Simulation summary

Q: What does PBEsol give for W replacing Ti (WTi) (site 2 of 3) in Ti3HfC3N (R3m) (1 out of 12)?
A: The density of states within about 0.4 eV of the Fermi level is 0.242 states/eV per atom.

Q: What does PBE give for NiCoFe2 (P4/mmm)?
A: The density of states within about 0.4 eV of the Fermi level is 1.100 states/eV per atom, the spin polarisation near the Fermi level is -71.23 %, the elastic constant C11 is 190.8 GPa, the elastic constant C12 is 198.8 GPa, the elastic constant C13 is 167.9 GPa and the elastic constant C33 is 206.2 GPa.

Q: What does GFN1-xTB (tight binding) give for PtTiSe4 (P-3m1) (remark: doubtful: it relaxed to a cell whose proportions differ from the given one's by over 8%)?
A: The density of states within about 0.4 eV of the Fermi level is 0.942 states/eV per atom.

Q: What does rVV10 give for RuCuAl4 (R-3m)?
A: The density of states within about 0.4 eV of the Fermi level is 0.393 states/eV per atom.

Task: estimate the PBEsol result for Sn replacing Al (SnAl) (next to 8 Al and 4 Nb) in Al6NbTi (P4/mmm) (1 out of 24).
Answer: density of states within about 0.4 eV of the Fermi level 0.300 states/eV per atom

Q: What does LDA give for S substituting for N (site 3 of 5) in W4MoN5 (Amm2) (20% S)?
A: The density of states within about 0.4 eV of the Fermi level is 0.502 states/eV per atom.

Task: estimate the PBE result for a neutral Ga-on-Te antisite (next to 4 Ga and 2 In) in InGaTe2 (P4/mmm) (32-atom cell).
Answer: density of states within about 0.4 eV of the Fermi level 0.391 states/eV per atom

Task: estimate the LDA result for ordered PtS0.25Se1.75 (Pm).
Answer: density of states within about 0.4 eV of the Fermi level 0.262 states/eV per atom

Q: What does PBE give for a neutral missing Os atom (VOs) in OsTiP (P31m) (supercell of 27 atoms)?
A: The density of states within about 0.4 eV of the Fermi level is 0.609 states/eV per atom.

Task: estimate the PBEsol result for Ge replacing Al (GeAl) in B2 AlIr (1 out of 16) (remark: doubtful).
Answer: density of states within about 0.4 eV of the Fermi level 0.354 states/eV per atom

Task: estimate the PBE result for the neutral C self-interstitial (C_i) in Sn2Si4C3Ge3 (Pmm2) (supercell of 24 atoms).
Answer: density of states within about 0.4 eV of the Fermi level 0.062 states/eV per atom

Task: estimate the PBE result for FeSb3 skutterudite.
Answer: density of states within about 0.4 eV of the Fermi level 0.726 states/eV per atom, spin polarisation near the Fermi level -60.64 % and largest spin moment on one atom 0.893 μB

Q: What does PBE give for AlInMn (Fmmm)?
A: The density of states within about 0.4 eV of the Fermi level is 0.593 states/eV per atom, the spin polarisation near the Fermi level is -21.75 % and the largest spin moment on one atom is 2.196 μB.

Q: What does vdW-DF-C09 give for Co2PtTiAl4 (Amm2)?
A: The density of states within about 0.4 eV of the Fermi level is 0.663 states/eV per atom.

Q: What does PBE give for Sn replacing Ga (SnGa) in GaSb (I-4m2) (25% Sn-doped)?
A: The density of states within about 0.4 eV of the Fermi level is 0.445 states/eV per atom.

Task: estimate the r2SCAN+SOC result for Al3Th (P63/mmc).
Answer: density of states within about 0.4 eV of the Fermi level 0.464 states/eV per atom

Q: What does PBEsol give for Se substituting for P in BaZn2P2 (I4/mmm) (1 in 10)?
A: The density of states within about 0.4 eV of the Fermi level is 0.134 states/eV per atom.

Task: estimate the PBE result for ZrHfCo4Si4 (Cmmm).
Answer: density of states within about 0.4 eV of the Fermi level 0.583 states/eV per atom, shear modulus (Hill average) 108.6 GPa and Young's modulus (Hill average) 273.2 GPa

Q: What does RPBE give for Al substituting for Si (site 3 of 6) in WSi3C4 (P3m1) (16.7% Al)?
A: The density of states within about 0.4 eV of the Fermi level is 0.281 states/eV per atom.

Q: What does PBEsol give for PtFeSi4 (R-3m)?
A: The density of states within about 0.4 eV of the Fermi level is 0.410 states/eV per atom.

Q: What does r2SCAN give for FeCoNi (Imm2)?
A: The density of states within about 0.4 eV of the Fermi level is 0.815 states/eV per atom, the spin polarisation near the Fermi level is -66.80 % and the largest spin moment on one atom is 2.775 μB.

Task: estimate the PBE result for Pb replacing Bi (PbBi) in NiAs-type BiPt (1 out of 16).
Answer: density of states within about 0.4 eV of the Fermi level 0.449 states/eV per atom

Task: estimate the r2SCAN+D4 result for GaZnMg14 (Amm2).
Answer: density of states within about 0.4 eV of the Fermi level 0.362 states/eV per atom

Q: What does PBE give for a neutral W vacancy (VW) in W (Im-3m) (supercell of 32 atoms)?
A: The density of states within about 0.4 eV of the Fermi level is 0.457 states/eV per atom.

Task: estimate the LDA result for a neutral missing Ni atom (VNi) (6-fold site) in Ni5Ti (F-43m) (supercell of 24 atoms) (remark: doubtful).
Answer: density of states within about 0.4 eV of the Fermi level 1.147 states/eV per atom

Task: estimate the PBEsol result for a neutral missing Nb atom (VNb) in W4Nb (I4/mmm) (supercell of 25 atoms).
Answer: density of states within about 0.4 eV of the Fermi level 0.588 states/eV per atom

Q: What does rSCAN give for As replacing Si (AsSi) in NbTiSi2 (Immm) (25% As-doped, at a (001) biaxial strain of +0.5% (ordered structure's axes))?
A: The density of states within about 0.4 eV of the Fermi level is 0.482 states/eV per atom.

Task: estimate the PBEsol result for a neutral missing Ti atom (VTi) (site 4 of 4) in TiZrSiGe (Pm) (supercell of 32 atoms).
Answer: density of states within about 0.4 eV of the Fermi level 0.443 states/eV per atom

Q: What does PBEsol give for hcp Sc (P63/mmc)?
A: The density of states within about 0.4 eV of the Fermi level is 1.697 states/eV per atom, the Drude plasma energy (mean over directions) is 3.953 eV, the Drude plasma energy (in the basal plane) is 3.219 eV, the Drude plasma energy (along c) is 5.114 eV, the resistivity times mean free path, ρλ (mean over directions) is 8.664 10⁻¹⁶ Ω m² and the resistivity times mean free path, ρλ (in the basal plane) is 13.59 10⁻¹⁶ Ω m².

Task: estimate the r2SCAN result for Ag2Au2PdSb (P-4m2).
Answer: density of states within about 0.4 eV of the Fermi level 0.380 states/eV per atom

Q: What does LDA give for Nb2WMoS8 (Pmm2)?
A: The density of states within about 0.4 eV of the Fermi level is 0.516 states/eV per atom.

Task: estimate the r2SCAN+rVV10 result for Pb substituting for In (next to 6 Te) in In4Te3 (R-3m) (1 in 16).
Answer: density of states within about 0.4 eV of the Fermi level 0.383 states/eV per atom